Simulation summary

monoclinic MoVTi2Se8 in P2/m, using the MoVSn2Se8 cell parameters
functional: DFT-PBE
DOS near EF (about ±0.4 eV): 0.648 states/eV per atom
DOS spin polarization near EF: 49.03 %
largest local magnetic moment (spin contribution): 1.410 μ_B

cubic CuIn4GaS8 in F-43m, (111) in-plane biaxial strain of +2%, no out-of-plane cell relaxation
functional: DFT (LDA)
DOS near EF (about ±0.4 eV): 0.083 states/eV per atom
E_strained − E_unstrained: 9.679 meV/atom
average in-plane normal stress (+ tensile, − compressive): 3.587 GPa

cubic Cu in P4_132
functional: rSCAN
DOS near EF (about ±0.4 eV): 0.320 states/eV per atom

trigonal NbWSe4 in P-3m1
functional: GFN1-xTB (tight binding)
DOS near EF (about ±0.4 eV): 0.549 states/eV per atom

orthorhombic ZnNi2O4 in Imma, using the ZnV2O4 cell parameters
functional: DFT-PBE
DOS near EF (about ±0.4 eV): 0.599 states/eV per atom
largest local magnetic moment (spin contribution): 0.799 μ_B

Hf2SSe2Te in P3m1, P3m1 order with 10% unlike pairs
functional: DFT-PBE
DOS near EF (about ±0.4 eV): 0.155 states/eV per atom

trigonal Ag5CuSn6 in P-3m1, under biaxial strain of -1% in the (0001) plane
functional: PBE+D3(BJ)
DOS near EF (about ±0.4 eV): 0.352 states/eV per atom
average in-plane normal stress (+ tensile, − compressive): -1.420 GPa

trigonal In2Al4N5P in P3m1, under biaxial strain of -1% in the (0001) plane
functional: DFT-PBEsol
DOS near EF (about ±0.4 eV): 0.050 states/eV per atom
E_strained − E_unstrained: 2.355 meV/atom
average in-plane normal stress (+ tensile, − compressive): -2.644 GPa

C14 YMg2 in P6_3/mmc
functional: AM05
DOS near EF (about ±0.4 eV): 1.121 states/eV per atom

Hf5ZrN6 in P-62m
functional: r²SCAN+SOC
DOS near EF (about ±0.4 eV): 0.246 states/eV per atom

orthorhombic WPbSi2O8 in Pmmm, P = 7.5 GPa
functional: DFT-PBE
DOS near EF (about ±0.4 eV): 0.314 states/eV per atom

monoclinic WNb2SnS8 in C2/m, using the WTi2SnS8 cell parameters
functional: TPSS
DOS near EF (about ±0.4 eV): 0.396 states/eV per atom